DFT results

compound; space group; case; functional; remark; result; experiment
SrAl4; I4/mmm; -; PW91; -; volume per atom 22.5 Å^3/atom; -
alpha-NaO2V; -; +3% biaxial strain in the (001) plane, other dimensions held; SevenNet-l3i5+D3(BJ) (machine-learned potential); "not the ground state; without LO-TO splitting"; ω_max(Γ) 493 cm^-1; -
ZnSe; P3m1; -; r²SCAN; -; "crystallographic density D_x 5.273 g/cc; avg. NN distance r_NN 2.453 Å; cell parameter a 4.004 Å; lattice constant c 26.19 Å; mean Se-site bond distance (CN = 4) 2.453 Å"; ZnSe (cubic, F-43m): density = 5.26 g/cm³
AlGa2N3; P3m1, no. 156; +1.5% biaxial strain in the (0001) plane; GGA-PBE; -; electron band mass 0.20 m₀; -